DFT results

compound  system  theory  remark  result
isolated slab with 5 metal-atom layers built from bulk non-polar Pbcn ZrO2 in the (101) orientation  indices in the a, b, c = 5.0, 5.6, 5.2 Å setting, adsorbate-free  r2SCAN+rVV10  not checked against measurements; the Pbcn crystal isn't quite a minimum; the film left that phase as it relaxed, and what it became depends on the search  mean M–(μ_2-O) bond distance on the face with the lower vacuum energy level 2.14 Å; mean Bader charge on O atoms coordinated by 2 cations on the lower-vacuum-level face -1.38 e; mean M–(μ_3-O) bond distance on the face with the lower vacuum energy level 2.16 Å; mean Bader charge on O atoms coordinated by 3 cations on the lower-vacuum-level face -1.31 e; mean M–(μ_4-O) bond distance on the face with the lower vacuum energy level 2.26 Å; mean Bader charge on O atoms coordinated by 4 cations on the lower-vacuum-level face -1.34 e
a free-standing (001) film of 6 cation layers cut from tetragonal (P42/nmc) Hf0.5Zr0.5O2  indexed on a 3.6 × 3.6 × 5.2 Å cell, Hf and Zr in alternate planes, at -3% biaxial strain, bare  r2SCAN+rVV10  not checked against measurements  avg. bond length of surface O (CN = 2) 2.00 Å; average q_Bader of surface O bound to 2 cations -1.26 e; avg. bond length of surface O (CN = 4) 2.21 Å; average q_Bader of surface O bound to 4 cations -1.32 e
freestanding (010)-oriented HfO2 thin film 6 cation layers thick, cut from the ferroelectric orthorhombic Pca2_1 phase  polar along c, peroxide formed by adding 1 O to each face of the 26 Å² cell  r2SCAN+rVV10  not checked against measurements  avg. bond length of surface O (CN = 2) 2.03 Å; average q_Bader of surface O bound to 2 cations -1.25 e; avg. bond length of surface O (CN = 3) 2.09 Å; average q_Bader of surface O bound to 3 cations -1.31 e; avg. bond length of surface O (CN = 4) 2.19 Å; average q_Bader of surface O bound to 4 cations -1.33 e
freestanding anatase (I41/amd) TiO2 (001) slab with 6 cation layers  (2×2) cell, 3 NH3(ads)/57 Å² on each side  r2SCAN+rVV10  not checked against measurements; sensitive to the arrangement of H  average metal–oxygen bond distance for O bonded to 2 cations on the side with the higher vacuum level 1.80 Å; mean net atomic charge from Bader analysis for oxygen bonded to 2 cations at the surface with the higher vacuum energy level -1.09 e; average metal–oxygen bond distance for O bonded to 3 cations on the side with the higher vacuum level 1.97 Å; mean net atomic charge from Bader analysis for oxygen bonded to 3 cations at the surface with the higher vacuum energy level -1.21 e; mean d(cation–OH) for OH bonded to 2 cations on the face with higher E_vac 2.04 Å; ⟨q_Bader⟩ for OH coordinated by 2 cations on the higher-E_vac surface -0.64 e
freestanding (100)-oriented rutile SnO2 (P42/mnm) film 8 cation layers thick  clean slab  r2SCAN+rVV10  not checked against measurements  avg. bond length of surface O (CN = 2) 2.00 Å; average q_Bader of surface O bound to 2 cations -1.16 e; avg. bond length of surface O (CN = 3) 2.10 Å; average q_Bader of surface O bound to 3 cations -1.27 e
free-standing β-Ga2O3 (001) slab (C2/m phase) with 6 cation layers  Miller indices based on a 12.2 × 3.0 × 5.8 Å unit cell, relaxed in-plane lattice constants, areas taken before relaxation, unpassivated  r2SCAN+rVV10  not checked against measurements  avg. bond length of surface O (CN = 2) 1.76 Å; average q_Bader of surface O bound to 2 cations -1.22 e; avg. bond length of surface O (CN = 3) 1.94 Å; average q_Bader of surface O bound to 3 cations -1.25 e; avg. bond length of surface O (CN = 4) 2.06 Å; average q_Bader of surface O bound to 4 cations -1.30 e